Simulation summary

r2SCAN+rVV10 gives a free-standing rutile (P42/mnm) GeO2(101) slab with 5 cation layers (bare surfaces) (remark: not checked against measurements) a surface stress fxx (x along the 4.40 Å cell edge, tensile > 0) of 0.31 N/m, a tension-positive surface stress at right angles to the cell's 4.40 Å side of 1.56 N/m and an absolute shear surface stress along the 4.40 Å lattice vector of 0.00 N/m.